Relaxed structures from a DFT study of a regular C-O bond near the interface of SiO2 on 4H-SiC(1-100)

They can include metastable forms and reference structures, such as a clean host or a free molecule. Learned potentials proposed many of the starting structures, and made any amorphous part.

A reaction's end (C80H6O70Si112), relaxed in r2SCAN:
268
Lattice="12.3112 0 0 0 10.0772 0 -0.1149 0.7693 25.09" pbc="T T T"
Si 7.627 5.162 0.185
Si 4.536 5.27 0.165
C 7.766 7.064 0.213
C 1.499 7.174 0.234
C 4.614 7.185 0.152
H 3.044 10.021 0.169
Si 10.759 5.136 0.343
Si 1.488 5.284 0.307
C 10.751 7.028 0.369
Si 6.106 2.686 1.133
Si 3.036 2.775 1.112
C 9.161 4.534 1.121
C 6.082 4.569 1.05
Si 3.065 7.754 1.126
Si 6.17 7.766 1.054
Si -0.006 2.643 1.151
Si 9.194 2.689 1.219
C -0.001 4.528 1.17
C 3.043 4.668 1.177
Si 9.223 7.751 1.198
Si 12.291 7.752 1.179
C 3.052 9.622 1.193
C 6.176 9.649 1.157
C 9.201 9.646 1.176
C 12.244 9.631 1.189
Si 1.509 0.187 2.036
Si 4.602 0.196 2.017
C 1.538 2.079 2.024
C 4.56 2.094 1.997
Si 7.674 0.182 2.085
Si 10.733 0.178 2.09
C 7.644 2.079 2.062
C 10.753 2.073 2.065
Si 3.055 5.242 2.941
Si 6.119 5.209 2.872
Si 9.191 5.204 2.91
Si 12.293 5.193 2.943
C -0.015 7.094 2.939
C 3.064 7.13 2.914
C 6.158 7.109 2.853
C 9.219 7.1 2.947
Si 1.524 2.698 3.809
Si 4.58 2.701 3.791
Si 7.663 2.698 3.822
Si 10.753 2.695 3.827
C 1.522 4.588 3.837
C 4.594 4.592 3.801
C 7.655 4.586 3.796
C 10.738 4.582 3.811
Si 1.524 7.739 3.82
Si 4.613 7.744 3.78
Si 7.675 7.727 3.809
Si 10.759 7.724 3.833
C 1.51 9.627 3.816
C 4.605 9.633 3.799
C 7.679 9.616 3.842
C 10.747 9.613 3.848
Si -0.02 0.176 4.717
Si 3.057 0.176 4.693
Si 6.134 0.178 4.701
Si 9.215 0.173 4.728
C -0.018 2.073 4.704
C 3.053 2.072 4.694
C 6.122 2.072 4.681
C 9.212 2.071 4.71
Si 1.515 5.217 5.612
Si 4.597 5.218 5.579
Si 7.67 5.217 5.581
Si 10.748 5.216 5.591
C 1.521 7.112 5.604
C 4.607 7.115 5.569
C 7.678 7.109 5.587
C 10.757 7.107 5.606
Si 6.134 2.695 6.448
Si -0.024 2.697 6.479
Si 3.051 2.696 6.465
Si 9.222 2.696 6.483
C 3.061 4.586 6.492
C 6.13 4.582 6.459
C 9.216 4.586 6.478
C 12.279 4.587 6.495
Si -0.021 7.733 6.5
Si 3.068 7.732 6.479
Si 6.143 7.735 6.469
Si 9.219 7.734 6.487
C -0.02 9.621 6.493
C 3.056 9.621 6.474
C 6.14 9.622 6.474
C 9.224 9.622 6.498
C 4.599 2.067 7.316
C 7.675 2.069 7.337
Si 4.598 10.249 7.348
C 1.507 2.07 7.356
C 10.763 2.078 7.392
Si 1.516 10.253 7.372
Si 7.681 10.253 7.362
Si 10.762 10.256 7.391
Si 6.132 5.214 8.228
C 6.153 7.106 8.241
Si 3.061 5.212 8.281
Si 9.221 5.218 8.26
Si 12.272 5.215 8.281
C -0.028 7.108 8.287
C 3.071 7.107 8.267
C 9.223 7.111 8.267
Si 1.498 2.687 9.128
Si 4.608 2.694 9.067
Si 7.678 2.697 9.101
C 7.667 4.585 9.09
Si 4.63 7.72 9.141
Si 7.686 7.737 9.147
C 4.606 9.604 9.117
C 7.691 9.621 9.134
Si 10.768 2.703 9.185
C 1.497 4.577 9.154
C 4.618 4.583 9.164
C 10.739 4.595 9.212
Si 1.523 7.731 9.153
Si 10.743 7.737 9.187
C 1.512 9.619 9.153
C 10.768 9.627 9.171
C 3.071 2.035 9.902
C 6.129 2.058 9.935
C 9.203 2.067 10.001
Si 3.072 10.214 10.005
Si 6.141 10.251 9.983
Si 9.225 10.261 10.035
C 0.002 2.09 10.118
Si -0.013 10.262 10.083
Si 7.659 5.226 10.838
Si 1.485 5.223 10.927
C 1.528 7.114 10.931
C 4.672 7.1 10.933
C 7.691 7.121 10.933
Si 4.659 5.209 10.979
Si 10.73 5.244 11.025
C 10.724 7.138 11.002
Si 3.072 2.691 11.593
Si 6.106 2.669 11.679
C 3.043 4.574 11.743
Si 9.219 2.674 11.767
C 6.222 4.54 11.849
C 9.13 4.551 11.769
Si -0.015 7.747 11.82
Si 3.117 7.679 11.779
Si 6.185 7.788 11.829
C 3.088 9.552 11.796
C 6.152 9.66 11.751
C 9.226 9.676 11.824
Si 9.182 7.802 11.877
C -0.011 9.613 11.879
Si 0 2.748 11.955
C -0.044 4.641 11.956
C 1.663 2.024 12.619
C 4.571 2.078 12.55
C 7.624 2.106 12.612
Si 4.613 10.264 12.639
C 10.728 2.066 12.679
Si 1.578 10.204 12.676
Si 7.66 10.319 12.658
Si 10.759 10.277 12.773
O 8.709 4.93 13.144
O 3.262 6.908 13.239
O -0.026 7.095 13.326
Si 7.165 4.437 13.522
Si 2.983 5.313 13.453
O 6.386 7.491 13.462
O 8.972 7.559 13.513
H 10.623 2.48 13.687
Si 0.064 5.493 13.667
O 2.278 2.451 13.902
O 7.316 2.819 13.867
Si 3.907 2.771 14.094
H 4.64 9.832 14.053
O 1.561 5.183 14.21
O 1.685 9.741 14.226
O 7.614 9.725 14.178
O 4.044 4.404 14.302
Si 7.655 8.096 14.339
O 10.803 9.819 14.351
H 1.079 2.659 14.801
O 6.652 5.096 14.872
O 11.326 5.212 14.867
O 0.121 2.77 14.978
H 12.09 1.88 15.097
O 4.313 2.106 15.483
Si 1.729 9.056 15.686
O 2.748 7.787 15.759
O 7.635 7.847 15.938
Si 11.126 9.476 15.909
O 0.2 8.632 16.036
Si 11.252 4.786 16.433
Si 6.097 5.207 16.387
O 5.074 6.472 16.398
O 9.917 8.737 16.647
O 11.372 0.789 16.685
O 2.276 10.179 16.736
O 10.707 3.293 16.772
Si 3.977 7.568 16.814
Si 4.172 2.871 16.912
O 2.841 3.785 17.005
O 5.404 3.885 17.015
O 10.108 5.694 17.133
O 4.608 9.071 17.072
O 0.402 4.981 17.156
O 7.411 5.297 17.277
Si 8.455 8.409 17.263
Si 11.523 2.13 17.539
Si 3.58 10.191 17.716
O 0.769 2.48 17.801
Si 1.461 3.941 17.827
O 4.162 1.612 17.938
Si 8.772 5.62 18.046
O 7.741 9.715 17.964
O 3.277 7.12 18.21
O 8.561 7.221 18.394
O 10.916 2.021 19.015
O 8.902 4.434 19.173
O 3.171 9.614 19.176
O 1.832 4.354 19.349
Si 3.331 8.036 19.55
Si 8.008 10.249 19.509
O 9.569 9.79 19.633
O 7.904 1.831 19.794
O 4.809 7.811 20.152
Si 8.566 3.297 20.327
O 2.072 7.625 20.449
O 11.68 8.179 20.36
O 6.994 9.364 20.477
Si 11.247 2.16 20.59
Si 1.21 4.344 20.844
Si 10.647 9.384 20.765
O 0.199 3.085 20.975
O 0.389 5.742 21.036
O 11.491 0.65 21.133
Si 0.603 7.351 21.06
Si 6.111 8.1 21.064
O 9.898 2.858 21.154
O 6.943 6.711 21.228
O 7.748 4.205 21.432
O 2.432 4.145 21.927
O 9.638 8.973 21.95
Si 7.784 5.667 22.158
O 9.237 6.419 22.36
O 5.501 8.348 22.535
O 0.624 7.885 22.574
Si 9.368 7.886 23.076
O 2.94 8.955 23.109
Si 2.743 4.502 23.476
Si 1.411 8.781 23.641
Si 4.476 8.927 23.615
O 4.095 5.414 23.743
O 7.29 5.485 23.707
O 0.776 10.296 23.683
O 4.959 10.496 23.743
O 7.649 0.891 23.855
O 10.499 0.861 23.89
O 1.458 5.414 23.897
O 7.997 8.24 23.914
H 10.705 5.487 24.024
O 10.654 8.123 24.042
Si 11.989 1.028 24.56
Si 6.175 1.112 24.552
Si 9.073 1.197 24.596
O 2.862 3.255 24.554
O 5.967 2.723 24.743
O -0.086 2.648 24.76
O 9.084 2.82 24.808

A reaction's end (C80H6O70Si112), relaxed in r2SCAN:
268
Lattice="12.3112 0 0 0 10.0772 0 -0.1149 0.7693 25.09" pbc="T T T"
Si 7.61 5.159 0.185
Si 4.512 5.273 0.178
C 7.748 7.064 0.2
C 1.468 7.167 0.234
C 4.586 7.184 0.159
H 3.01 10.019 0.175
Si 1.46 5.276 0.306
Si 10.729 5.131 0.356
C 10.727 7.024 0.382
Si 6.073 2.685 1.139
Si 3.007 2.772 1.12
C 9.132 4.531 1.136
C 6.058 4.57 1.052
Si 3.033 7.751 1.129
Si 6.144 7.766 1.052
Si 12.274 2.636 1.158
Si 9.161 2.687 1.233
C 12.282 4.522 1.174
C 3.014 4.666 1.184
Si 9.194 7.749 1.201
Si 12.264 7.746 1.19
C 3.019 9.619 1.199
C 6.144 9.648 1.161
C 9.168 9.644 1.185
C 12.212 9.624 1.196
Si 1.476 0.183 2.043
Si 4.568 0.194 2.024
C 1.508 2.076 2.031
C 4.528 2.093 2.007
Si 7.638 0.18 2.094
Si 10.701 0.174 2.099
C 7.606 2.077 2.073
C 10.722 2.069 2.075
Si 3.019 5.24 2.947
Si 6.085 5.208 2.876
Si 9.154 5.201 2.921
Si 12.259 5.188 2.95
C 3.027 7.128 2.918
C 6.123 7.108 2.853
C 12.263 7.089 2.949
C 9.181 7.098 2.953
Si 1.489 2.695 3.818
Si 4.541 2.7 3.802
Si 7.616 2.695 3.833
Si 10.716 2.691 3.837
C 1.486 4.584 3.844
C 4.558 4.591 3.807
C 7.614 4.584 3.805
C 10.702 4.579 3.819
Si 1.488 7.736 3.828
Si 4.575 7.742 3.783
Si 7.634 7.725 3.814
Si 10.722 7.72 3.84
C 1.474 9.624 3.825
C 4.565 9.63 3.806
C 7.636 9.614 3.85
C 10.709 9.61 3.857
Si 3.019 0.173 4.704
Si 6.089 0.176 4.715
Si 9.171 0.17 4.733
Si 12.254 0.173 4.725
C 3.016 2.07 4.709
C 6.074 2.071 4.705
C 9.166 2.067 4.71
C 12.258 2.07 4.715
Si 1.475 5.214 5.619
Si 4.553 5.216 5.586
Si 7.62 5.214 5.589
Si 10.704 5.212 5.599
C 1.481 7.109 5.612
C 4.564 7.112 5.574
C 7.629 7.107 5.593
C 10.714 7.104 5.614
Si 3.007 2.694 6.484
Si 6.073 2.692 6.479
Si 9.164 2.693 6.478
Si 12.248 2.693 6.49
C 3.018 4.585 6.502
C 6.079 4.58 6.474
C 9.165 4.583 6.479
C 12.237 4.583 6.501
Si 3.026 7.73 6.488
Si 6.094 7.734 6.48
Si 9.17 7.731 6.491
Si 12.249 7.73 6.506
C 3.012 9.618 6.485
C 6.088 9.622 6.489
C 9.173 9.618 6.502
C 12.25 9.619 6.502
C 7.621 2.067 7.35
C 1.471 2.068 7.381
C 4.532 2.068 7.372
C 10.703 2.073 7.368
Si 1.476 10.25 7.386
Si 4.545 10.249 7.374
Si 7.63 10.251 7.373
Si 10.712 10.252 7.387
Si 6.076 5.211 8.245
Si 3.017 5.21 8.292
Si 9.164 5.216 8.259
Si 12.228 5.211 8.285
C 3.028 7.105 8.277
C 6.1 7.106 8.253
C 9.168 7.108 8.267
C 12.241 7.105 8.292
Si 4.522 2.692 9.143
Si 7.613 2.695 9.114
Si 10.69 2.7 9.14
C 7.614 4.583 9.1
C 4.546 9.609 9.144
C 7.635 9.62 9.147
Si 1.454 2.684 9.159
C 1.454 4.574 9.161
C 4.563 4.582 9.189
C 10.684 4.591 9.199
Si 1.483 7.729 9.162
Si 4.581 7.723 9.161
Si 7.634 7.735 9.156
Si 10.692 7.731 9.179
C 1.47 9.617 9.168
C 10.713 9.618 9.165
C 6.066 2.056 9.965
C 9.149 2.066 9.993
C 12.215 2.074 10.034
Si 6.085 10.249 10.007
Si 9.175 10.259 10.035
C 2.981 2.047 10.066
Si 3.015 10.225 10.053
Si 12.241 10.247 10.07
Si 7.61 5.224 10.848
Si 1.456 5.217 10.93
C 1.494 7.11 10.94
C 7.646 7.119 10.942
Si 4.611 5.205 11.003
Si 10.68 5.243 11.007
C 4.63 7.104 10.952
C 10.676 7.13 10.986
Si 6.051 2.669 11.707
Si 2.98 2.705 11.834
Si 9.165 2.671 11.757
Si 12.194 2.725 11.796
C 2.999 4.579 11.777
C 9.087 4.552 11.774
Si 3.077 7.685 11.806
Si 12.247 7.734 11.804
C 3.037 9.569 11.836
C 6.101 9.659 11.774
C 9.183 9.673 11.822
C 6.18 4.54 11.868
C 12.223 4.62 11.912
Si 6.147 7.788 11.852
Si 9.145 7.799 11.87
C 12.248 9.593 11.871
C 7.589 2.104 12.601
C 1.38 2.017 12.676
C 4.555 2.084 12.672
C 10.679 2.057 12.669
Si 1.507 10.182 12.712
Si 4.572 10.265 12.699
Si 7.62 10.321 12.659
Si 10.718 10.257 12.772
O 8.675 4.963 13.146
O 3.255 6.908 13.254
O 12.223 7.067 13.3
Si 7.14 4.444 13.539
Si 2.98 5.307 13.473
O 6.385 7.491 13.485
O 8.97 7.571 13.51
Si 0.062 5.469 13.616
H 10.593 2.507 13.668
O 7.35 2.828 13.853
O 0.951 2.529 14.02
H 4.621 9.775 14.091
O 1.547 5.204 14.193
O 1.635 9.663 14.242
O 7.6 9.737 14.182
H 0.174 2.022 14.294
O 3.989 4.372 14.316
Si 7.66 8.111 14.344
Si 4.266 2.738 14.372
O 10.833 9.805 14.351
H 2.136 2.114 14.854
O 6.54 5.05 14.877
O 11.388 5.135 14.852
O 3.071 1.878 15.03
O 5.289 2.579 15.605
O 2.859 7.727 15.732
Si 1.776 8.948 15.692
O 7.701 7.868 15.939
Si 11.235 9.409 15.884
O 0.245 8.459 15.993
Si 11.505 4.736 16.418
O 11.155 3.153 16.48
Si 6.268 5.245 16.469
O 5.254 6.524 16.498
O 11.668 0.674 16.661
O 9.99 8.77 16.66
Si 4.084 7.579 16.813
O 2.284 10.033 16.796
Si 4.565 2.994 17.018
O 3.182 3.865 17.041
O 7.781 5.308 16.972
O 4.692 9.096 17.014
O 0.684 4.938 17.059
O 10.416 5.531 17.297
Si 8.535 8.394 17.262
Si 11.855 2.047 17.433
O 5.651 4.111 17.479
O 1.101 2.432 17.641
Si 3.659 10.206 17.662
O 4.3 1.608 17.821
Si 1.75 3.92 17.767
Si 8.961 5.576 18.005
O 7.781 9.656 17.997
O 3.339 7.181 18.203
O 8.716 7.17 18.351
O 11.182 2.077 18.889
O 8.883 4.394 19.129
O 3.327 9.683 19.167
O 1.968 4.303 19.327
Si 3.403 8.101 19.538
Si 8.042 10.228 19.527
O 9.621 9.831 19.635
O 7.913 1.812 19.79
O 4.861 7.812 20.162
Si 8.597 3.273 20.298
O 11.726 8.187 20.32
O 2.122 7.731 20.429
Si 11.36 2.168 20.495
O 7.055 9.341 20.518
Si 10.709 9.397 20.748
Si 1.302 4.35 20.799
O 0.498 5.763 20.943
O 9.98 2.826 21.018
O 0.276 3.107 20.95
Si 0.663 7.377 21.017
O 11.575 0.662 21.067
Si 6.144 8.088 21.095
O 6.962 6.689 21.249
O 7.835 4.186 21.439
O 2.482 4.157 21.925
O 9.716 8.976 21.945
Si 7.826 5.652 22.164
O 9.265 6.429 22.356
O 0.632 7.869 22.547
O 5.504 8.338 22.557
Si 9.398 7.896 23.07
O 2.922 8.953 23.117
Si 2.741 4.502 23.483
Si 1.387 8.77 23.637
Si 4.458 8.92 23.619
O 7.318 5.463 23.708
O 0.74 10.281 23.682
O 4.935 10.492 23.743
O 4.085 5.417 23.757
O 7.619 0.89 23.862
O 10.466 0.859 23.894
O 1.444 5.403 23.896
O 8.016 8.242 23.904
H 10.667 5.481 24.037
O 10.671 8.122 24.056
Si 11.959 1.019 24.565
Si 6.144 1.112 24.557
Si 9.043 1.195 24.607
O 2.847 3.253 24.561
O 5.935 2.722 24.749
O -0.114 2.638 24.768
O 9.052 2.817 24.82

A reaction's end (C80H6O70Si112), relaxed in r2SCAN:
268
Lattice="12.3112 0 0 0 10.0772 0 -0.1149 0.7693 25.09" pbc="T T T"
C 4.618 7.199 0.149
Si 7.633 5.173 0.185
Si 4.542 5.285 0.169
C 7.772 7.077 0.202
C 1.504 7.188 0.234
H 3.048 10.036 0.168
Si 10.763 5.149 0.343
Si 1.492 5.298 0.308
C 10.754 7.041 0.364
Si 6.175 7.779 1.05
Si 6.109 2.699 1.132
Si 3.041 2.789 1.117
C 9.166 4.547 1.121
C 6.087 4.583 1.051
Si 3.069 7.769 1.125
Si -0.003 2.657 1.151
Si 9.198 2.703 1.218
C 0.002 4.542 1.169
C 3.048 4.682 1.179
Si 9.227 7.765 1.192
Si 12.294 7.766 1.176
C 3.056 9.637 1.192
C 12.247 9.644 1.186
C 6.18 9.662 1.155
C 9.206 9.66 1.171
Si 1.511 0.201 2.035
Si 4.605 0.21 2.016
C 1.541 2.093 2.025
C 4.564 2.108 1.998
Si 7.678 0.196 2.082
Si 10.736 0.192 2.088
C 7.647 2.093 2.06
C 10.756 2.087 2.064
C 6.16 7.124 2.85
Si 6.122 5.224 2.871
Si 9.194 5.218 2.909
Si 12.295 5.207 2.942
Si 3.058 5.257 2.942
C -0.013 7.108 2.936
C 3.066 7.145 2.913
C 9.221 7.115 2.942
Si 1.525 2.713 3.809
Si 4.583 2.716 3.791
Si 7.665 2.712 3.82
Si 10.755 2.709 3.826
C 1.523 4.603 3.836
C 4.597 4.607 3.801
C 7.658 4.6 3.795
C 10.74 4.597 3.81
Si 7.677 7.742 3.806
Si 10.76 7.738 3.831
Si 1.525 7.753 3.818
Si 4.614 7.759 3.778
C 1.511 9.641 3.815
C 4.606 9.647 3.798
C 7.682 9.63 3.839
C 10.749 9.627 3.846
Si -0.02 0.19 4.717
Si 3.058 0.19 4.693
Si 6.137 0.193 4.699
Si 9.217 0.187 4.727
C -0.017 2.088 4.704
C 3.055 2.087 4.693
C 6.125 2.087 4.681
C 9.213 2.085 4.709
Si 1.516 5.232 5.611
Si 4.598 5.233 5.578
Si 7.671 5.232 5.579
Si 10.748 5.231 5.59
C 1.521 7.127 5.603
C 4.607 7.13 5.567
C 7.679 7.124 5.584
C 10.758 7.121 5.604
Si 6.135 2.71 6.447
Si -0.025 2.712 6.478
Si 3.052 2.711 6.464
Si 9.221 2.711 6.482
C 3.062 4.602 6.49
C 6.131 4.598 6.457
C 9.216 4.6 6.476
C 12.279 4.602 6.494
Si -0.021 7.747 6.5
Si 3.067 7.748 6.478
Si 9.219 7.749 6.486
Si 6.144 7.751 6.466
C -0.021 9.635 6.493
C 3.054 9.637 6.474
C 6.142 9.638 6.471
C 9.225 9.636 6.498
C 4.6 2.083 7.315
C 7.674 2.085 7.339
Si 4.6 10.265 7.344
C 1.506 2.085 7.353
C 10.761 2.093 7.39
Si 1.513 10.267 7.373
Si 7.682 10.268 7.363
Si 10.762 10.27 7.395
Si 6.133 5.23 8.226
C 6.153 7.122 8.237
Si 3.062 5.228 8.278
Si 9.22 5.233 8.258
Si 12.271 5.231 8.279
C -0.029 7.124 8.288
C 3.067 7.123 8.268
C 9.222 7.126 8.265
Si 1.497 2.703 9.123
Si 4.607 2.71 9.066
Si 7.674 2.712 9.104
C 7.667 4.6 9.089
Si 4.63 7.738 9.135
Si 7.684 7.753 9.145
C 4.607 9.621 9.109
C 7.691 9.637 9.135
Si 10.762 2.717 9.18
C 1.498 4.594 9.151
C 4.619 4.599 9.159
C 10.739 4.609 9.209
Si 1.519 7.749 9.158
Si 10.74 7.752 9.188
C 1.506 9.635 9.157
C 10.767 9.641 9.178
C 3.068 2.054 9.899
C 6.124 2.074 9.94
C 9.201 2.081 10.003
Si 3.073 10.232 9.996
Si 6.14 10.267 9.982
Si 9.224 10.274 10.046
C -0.005 2.1 10.107
Si -0.018 10.273 10.098
Si 7.659 5.243 10.837
Si 1.492 5.241 10.921
C 1.521 7.133 10.942
C 4.669 7.118 10.922
C 7.688 7.138 10.929
Si 4.66 5.227 10.973
Si 10.729 5.261 11.02
C 10.72 7.154 11.002
Si 3.065 2.709 11.591
Si 6.094 2.682 11.688
C 3.049 4.596 11.74
C 6.149 9.676 11.747
Si 9.212 2.688 11.767
C 6.221 4.554 11.848
C 9.13 4.565 11.766
Si 3.119 7.707 11.775
Si -0.028 7.765 11.834
Si 6.178 7.804 11.82
C 3.089 9.578 11.772
C 9.227 9.697 11.838
Si -0.004 2.754 11.924
C -0.035 4.649 11.935
Si 9.176 7.821 11.88
C -0.019 9.633 11.915
C 1.649 2.054 12.618
C 4.551 2.095 12.561
C 7.616 2.115 12.618
Si 4.607 10.278 12.634
C 10.727 2.097 12.692
Si 1.588 10.22 12.689
Si 7.653 10.326 12.667
Si 10.75 10.301 12.829
O 8.714 4.934 13.145
O 3.287 6.936 13.234
O 12.232 7.09 13.336
Si 3.005 5.343 13.448
O 6.367 7.49 13.449
Si 7.167 4.449 13.517
O 8.952 7.556 13.508
Si 0.088 5.492 13.632
H 10.595 2.535 13.688
O 2.206 2.565 13.897
O 7.314 2.833 13.872
H 4.643 9.833 14.041
Si 3.857 2.795 14.095
O 1.579 5.237 14.199
O 1.842 9.639 14.175
O 7.588 9.717 14.182
O 4.045 4.422 14.312
Si 7.633 8.088 14.336
O 10.674 9.825 14.399
O 11.402 5.026 14.823
H 1.081 1.995 14.909
O 6.663 5.111 14.868
O 0.225 1.535 15.004
H 11.876 2.228 15.098
O 4.238 2.078 15.464
Si 1.749 9.035 15.663
O 2.721 7.728 15.795
O 7.589 7.805 15.93
Si 11.097 9.454 15.932
O 0.205 8.664 15.972
Si 11.288 4.667 16.403
Si 6.089 5.164 16.377
O 5.044 6.403 16.417
O 10.914 3.086 16.518
O 9.926 8.541 16.558
O 2.311 10.147 16.716
Si 3.957 7.507 16.834
Si 4.184 2.815 16.909
O 11.165 0.562 17.036
O 5.431 3.809 16.965
O 2.873 3.75 17.073
O 10.087 5.47 17.099
O 4.616 8.999 17.081
O 0.408 4.865 17.168
Si 8.476 8.326 17.231
O 7.388 5.249 17.289
Si 11.569 2.003 17.555
Si 3.602 10.139 17.706
O 0.832 2.343 17.75
O 4.212 1.55 17.922
Si 1.472 3.832 17.858
O 7.784 9.641 17.946
Si 8.763 5.531 18.038
O 3.27 7.07 18.24
O 8.617 7.137 18.363
O 10.966 2.26 19.024
O 8.882 4.371 19.183
O 3.173 9.583 19.168
O 1.775 4.248 19.386
Si 8.025 10.21 19.483
Si 3.339 8.011 19.56
O 9.597 9.802 19.613
O 7.891 1.791 19.778
O 4.821 7.795 20.151
Si 8.54 3.25 20.344
O 11.704 8.178 20.347
O 2.094 7.615 20.482
O 7.019 9.327 20.459
Si 11.24 2.196 20.617
Si 10.672 9.387 20.741
Si 1.192 4.331 20.893
O 0.397 5.745 21.043
O 11.52 0.66 21.064
O 0.163 3.104 21.116
Si 0.615 7.353 21.069
Si 6.119 8.083 21.063
O 9.853 2.797 21.195
O 6.938 6.689 21.233
O 7.737 4.185 21.441
O 2.447 4.153 21.938
O 9.67 8.973 21.933
Si 7.789 5.653 22.16
O 9.238 6.421 22.349
O 5.506 8.357 22.529
O 0.621 7.897 22.578
Si 9.377 7.891 23.061
O 2.944 8.966 23.107
Si 2.755 4.513 23.485
Si 1.414 8.794 23.641
Si 4.482 8.937 23.61
O 4.105 5.425 23.748
O 7.302 5.481 23.712
O 0.779 10.309 23.679
O 4.967 10.505 23.738
O 7.653 0.905 23.852
O 10.505 0.875 23.882
O 1.468 5.426 23.899
O 8.003 8.247 23.9
H 10.708 5.497 24.024
O 10.656 8.13 24.036
Si 6.179 1.125 24.549
Si 11.994 1.043 24.558
Si 9.079 1.211 24.591
O 2.87 3.266 24.56
O 5.97 2.735 24.741
O -0.082 2.662 24.76
O 9.09 2.833 24.805
